When monoclinic molybdenum chromium carbide Mo2Cr3C2 (C2/m) (-1.2% uniaxial strain along [100]) is calculated with AM05 (remark: doubtful: the average over energy may be far from the value at the Fermi level itself, and can even change the other way), the D(E) averaged from about 0.2 eV below to about 0.2 eV above EF is 0.721 states/eV per atom.